Simulation summary

Within DFT-PBEsol, Pt$_4$Rh$_2$NiAl$_7$ (space group C2/m) is found to have a formation energy of -0.95 eV/atom.
Ti$_4$Mn (space group I4/m) was studied in DFT (r2SCAN), where its formation energy equals -0.06 eV/atom.
Within DFT-PBEsol, AgPt7 (space group R-3m) is found to have a formation energy of 0.00 eV/atom.
HoBi2O4Cl (space group P4/mmm) was studied in DFT (r2SCAN), where its formation energy equals -2.27 eV/atom.
SnBiO$_4$ (space group I$\bar{4}$m2) was studied in LAK (remark: doubtful: it includes the strain energy of another functional's geometry), where its formation energy equals -1.41 eV/atom.
Zr$_5$IrGa$_2$ (space group I4/mmm) was studied in MACE-MPA-0 (machine-learned potential), where its formation energy equals -0.44 eV/atom.
Within DFT-PBEsol, PbCoS$_2$ (space group P4/nmm) is found to have a formation energy of -0.38 eV/atom.
Hg$_2$Zn$_6$S$_7$Se (space group P3m1) was studied in DFT-PBEsol, where its formation energy equals -0.61 eV/atom.
Tm$_3$PbB (space group Pm$\bar{3}$m) was studied in DFT-PBEsol, where its formation energy equals -0.28 eV/atom.
Mg$_4$Ir$_3$RhPt$_4$Zn$_4$ (space group P$\bar{4}$3m) was studied in SCAN+rVV10, where its formation energy equals -0.57 eV/atom.
BaNa2GeSSe3 (space group P1) was studied in DFT (r2SCAN), where its formation energy equals -1.33 eV/atom.
Within vdW-DF-C09, VOI (space group P2/c) (remark: doubtful: it includes the strain energy of another functional's geometry) is found to have a formation energy of -1.87 eV/atom.
Within BEEF-vdW, VPO5 (space group P4/nmm) (started as P4/nmm) is found to have a formation energy of -2.26 eV/atom. Experimentally, VPO5 (phase not stated) has a formation enthalpy of -1658.5 kJ/mol, or -2.4556 eV/atom (298 K).
Within DFT-PBEsol, NpAu2Ge2 (space group I4/mmm) (remark: not the ground state) is found to have a formation energy of -0.05 eV/atom.
BaScIn$_2$O$_6$ (space group R$\bar{3}$) was studied in OFR2, where its formation energy equals -2.13 eV/atom.
Ga$_4$N$_2$AsSb (space group P$\bar{4}$m2) was studied in SCAN (remark: doubtful: it includes the strain energy of another functional's geometry), where its formation energy equals 0.01 eV/atom.
Ba2MgBi2 (space group Cmc21) was studied in DFT-PBEsol, where its formation energy equals -0.85 eV/atom.
Within AM05, MgCuZn$_2$Se$_4$ (space group I$\bar{4}$2m) (remark: doubtful: it includes the strain energy of another functional's geometry) is found to have a formation energy of -0.59 eV/atom.
Within DFT (LDA), Co$_6$Pt$_2$SiGe$_3$ (space group P3m1) (remark: doubtful: it includes the strain energy of another functional's geometry) is found to have a formation energy of -0.27 eV/atom.
GaSb (space group Fm-3m) was studied in PET-OMAD-S (machine-learned potential), where its formation energy equals 0.03 eV/atom. In experiments on GaSb (zincblende, F-43m), the formation enthalpy is -43.9 kJ/mol (300 K).
chromium monoboride (space group P6$_3$/mmc) was studied in DFT-PBEsol, where its formation energy equals 0.05 eV/atom. As measured, CrB (orthorhombic, Cmcm) has a formation enthalpy of -0.391 eV/atom.
Within optB88-vdW, TiW$_2$CrN$_2$ (space group P4mm) (remark: doubtful: it includes the strain energy of another functional's geometry) is found to have a formation energy of -0.91 eV/atom.
Within DFT-PBEsol, Cr$_2$Ti$_3$O$_8$ (space group C2/m) is found to have a formation energy of -2.61 eV/atom.
Within DFT-PBEsol, Sc$_5$InN$_6$ (space group P4/mmm) is found to have a formation energy of -1.72 eV/atom.
Within DFT-PBEsol, Ag$_2$ZrWO$_6$ (space group R3) is found to have a formation energy of -1.88 eV/atom.
half-Heusler TiPtSn (space group F-43m) was studied in DFT (r2SCAN), where its formation energy equals -0.94 eV/atom.
In$_2$GaN$_3$ (space group P$\bar{4}$m2) was studied in hybrid DFT (HSE06) (remark: doubtful), where its formation energy equals -0.08 eV/atom.
Within DFT (r2SCAN), WFeIr$_6$ (space group P4/mmm) is found to have a formation energy of -0.26 eV/atom.
Within DFT (LDA), Mg$_4$Cd$_2$STe$_5$ (space group P3m1) is found to have a formation energy of -0.66 eV/atom.
Within DFT-PBEsol, GeGa$_2$S$_4$ (space group I$\bar{4}$m2) is found to have a formation energy of -0.38 eV/atom.
mitrofanovite Pt$_3$Te$_4$ was studied in vdW-DF3-opt1 (remark: doubtful: it includes the strain energy of another functional's geometry), where its formation energy equals -0.32 eV/atom.
Within hybrid DFT (HSE06), CsRbK$_2$Ca$_4$Sb$_4$ (space group I4mm) is found to have a formation energy of -0.90 eV/atom.